Simulation summary

We ran DFT-r2SCAN on CrTiVSe4 (space group No. 8) and found that its Pugh ratio (K/G) is 1.40, its longitudinal wave velocity is 4.78 km/s, its shear wave velocity is 2.89 km/s, its v_m is 3.20 km/s, its Θ_D is 351 K and its κ_min is 0.80 W/m·K.
We ran DFT-r2SCAN on ordered CoAs0.25P0.75 (space group No. 6) and found that its C46 is -2.8 GPa.
When Pd7Sn3 (space group C2/m) is calculated with DFT-r2SCAN, the Pd 4d contribution to N(E_F) in states per eV per Pd atom is 0.33, the Sn 5s contribution to N(E_F) in states per eV per Sn atom is 0.074 and the Sn 5p contribution to N(E_F) in states per eV per Sn atom is 0.47.
We ran DFT-r2SCAN on SrAu (space group No. 11) and found that its volume-normalized absorption cross section of a small nanosphere in water (400–700 nm) is 36 μm²/μm³ and its volume-normalized absorption cross section of a small nanosphere in water (700–1350 nm) is 7.2 μm²/μm³.